Task: estimate the r2SCAN+rVV10 result for Cd1 Hg2 S2 Se1 (Cmc21).
Answer: formation enthalpy -0.38 eV/atom

Q: What does AMSET without the carriers' screening of phonons (r2SCAN's bands fitted to HSE06's, with spin-orbit coupling) give for In1 S6 Sc3 (C2/c) (temperature: 600, bands: hse06, carriers: holes, doping: 19)?
A: The hole mobility at 600 K (AMSET) is 5 cm²/Vs, the μh (AMSET, 600 K, second-best axis) is 4 cm²/Vs, the polar optical phonon (POP) fraction of intrinsic hole scattering at 600 K is 97 %, the Fröhlich scattering rate for holes in the pristine material at 600 K is 273.6 per ps, the hole mobility at p = 10¹⁹ cm⁻³ and 600 K (AMSET) is 5 cm²/Vs and the AMSET electrical conductivity at 600 K for a hole concentration of 10¹⁹ cm⁻³ is 8 S/cm.